Calculated properties

r2SCAN+rVV10 gives Si-doped layered hexagonal AlN with charge-compensating cation vacancies (Si on 6.25%, vacancies on 2.08% of cation sites), layers held flat (clamped to the wurtzite phase's (0001) plane at -3% biaxial strain, one quasi-random Al44Si3N48 cell) (remark: not checked against measurements) a film energy relative to the wurtzite-type film of 638.6 meV per formula unit.
PBEsol on r2SCAN geometries predicts that a Mn substitutional on Ti (MnTi) in Ti3SiC2 (titanium silicocarbide) (space group P63/mmc) (the lowest of the inequivalent sites) (remark: not checked against measurements) has a defect formation energy of dissolved Mn, chemical potentials fixed by bulk Mn and bulk Ti of 1.84 eV.